Computed values

FeMoF$_{6}$ [I4/m] was studied in r2SCAN with spin-orbit coupling in second variation, where its orbital moment of the most magnetic atom in r2SCAN equals 0.025 μB.